First-principles data

| compound | space group | system | theory | theoretical band gap [eV] |
|---|---|---|---|---|
| indium aluminum arsenide In2AlAs3 | P-3m1 | (10-10) surface plane, thickness t = 10.2 Å | hybrid DFT (HSE06) | 0.00 |
| rubidium lanthanum selenide RbLaSe2 | R-3m | (11-20) surface plane, thickness t = 13.2 Å | HSEsol | 2.78 |
| GeNi3Pt2Si3 | Amm2 | - | optB88-vdW | 0.00 |
| CaIn2Ga2 | I4/mmm | - | hybrid DFT (HSE06) | 0.00 |
| technetium phosphide Tc2P3 | C2/m | (100) surface plane, thickness t = 15.3 Å | DFT (r2SCAN) | 0.00 |
| Ta3VS10 | Pm | - | HSE06+D3 | 1.60 |
| BaMg5Ga2 | Immm | - | mBEEF | 0.00 |
| Ti2Ni3Cu3 | R32 | - | SOGGA | 0.00 |
| copper indium aluminum telluride Cu2InAlTe4 | I-4 | (100) surface plane, thickness t = 6.1 Å | DFT (PBEsol) | 0.89 |
| Hg2Se4TeZn3 | Imm2 | - | hybrid DFT (HSE06) | 0.66 |
| intermetallic Ba2PtAl | R3m | - | hybrid DFT (HSE06) | 0.00 |
| Te2As2S | R-3m | sheet, 3 layers | HSE06+D3 | 1.16 |